First-principles data

gaseous Hf(vinyl)(NMe2)3⁺, doublet, cation of: tris(dimethylamido)(vinyl)hafnium
functional: ωB97X-D3(BJ)
zero-point vibrational energy: 7.806 eV

gaseous Zr(vinyl)(NMe2)3⁻, doublet, anion of: tris(dimethylamido)(vinyl)zirconium
functional: ωB97X-D3(BJ)
remark: the ion is at best metastable
zero-point vibrational energy: 7.632 eV

gaseous SbMe2(OSiMe3)⁻, doublet, anion of: dimethyl(trimethylsiloxo)antimony
functional: ωB97X-D3(BJ)
remark: the ion is at best metastable
zero-point vibrational energy: 5.064 eV

gaseous SbH2(NHtBu), name: (tert-butylamido)dihydridoantimony
functional: ωB97X-D3(BJ)
zero-point vibrational energy: 4.170 eV

gaseous TaCl3(OiPr)2⁺, doublet, cation of: trichlorodiisopropoxotantalum
functional: ωB97X-D3(BJ)
zero-point vibrational energy: 5.497 eV

gaseous LaCl2(NHtBu)⁻, doublet, anion of: (tert-butylamido)dichlorolanthanum
functional: ωB97X-D3(BJ)
zero-point vibrational energy: 3.772 eV

gaseous TaF4(NiPr2)⁺, doublet, cation of: (diisopropylamido)tetrafluorotantalum
functional: ωB97X-D3(BJ)
remark: the ion is at best metastable
zero-point vibrational energy: 5.572 eV